Simulation summary

Within v2-sregTM, MoPt2 in Immm is found to have an electronic DOS in a window of about ±0.2 eV centered on the Fermi energy of 0.629 states/eV per atom and a ⟨vF⟩ of 5.159 10⁵ m/s.

V2Ru (001) in Cmcm (4.2 Å film) was studied in DFT (PBEsol), where its electronic DOS in a window of about ±0.2 eV centered on the Fermi energy equals 1.285 states/eV per atom.

Within HSE06 hybrid DFT, Ag4SnSb (110) in P4/mmm (7.8 Å film) is found to have an electronic DOS in a window of about ±0.2 eV centered on the Fermi energy of 0.339 states/eV per atom.

Within r2SCAN meta-GGA, the (110) surface of TiNb2Ru3 in P4/mmm (4.3 Å film) is found to have an electronic DOS in a window of about ±0.2 eV centered on the Fermi energy of 0.801 states/eV per atom.

Ti2CSb (10-10) in P63/mmc (5.6 Å film) was studied in DFT (PBEsol), where its electronic DOS in a window of about ±0.2 eV centered on the Fermi energy equals 0.896 states/eV per atom.

Pd2In (110) in C2/m (7.4 Å film) was studied in DFT (PBEsol), where its electronic DOS in a window of about ±0.2 eV centered on the Fermi energy equals 0.504 states/eV per atom.

Ru4NiSi5 (100) in C2/m (11.7 Å film) was studied in r2SCAN meta-GGA, where its electronic DOS in a window of about ±0.2 eV centered on the Fermi energy equals 0.337 states/eV per atom.

TiMnFeAl (110) in F-43m (6.2 Å film) was studied in GAM (remark: doubtful), where its electronic DOS in a window of about ±0.2 eV centered on the Fermi energy equals 0.906 states/eV per atom, its spin polarization around the Fermi energy equals -32.48 % and its highest spin magnetic moment among all atomic sites equals 3.381 μ_B.

La2PdAs (110) in Cmcm (8.1 Å film) was studied in HSE06 hybrid DFT, where its electronic DOS in a window of about ±0.2 eV centered on the Fermi energy equals 0.566 states/eV per atom.

Sc2IrPt (110) in P4/mmm (9.1 Å film) was studied in HISS (remark: doubtful), where its electronic DOS in a window of about ±0.2 eV centered on the Fermi energy equals 0.524 states/eV per atom.

Within WC, the (001) surface of WPt2 in Cmcm (9.0 Å film) is found to have an electronic DOS in a window of about ±0.2 eV centered on the Fermi energy of 0.744 states/eV per atom.

Within r2SCAN meta-GGA, WPd2Ag (110) in P4/mmm (3.9 Å film) is found to have an electronic DOS in a window of about ±0.2 eV centered on the Fermi energy of 0.690 states/eV per atom.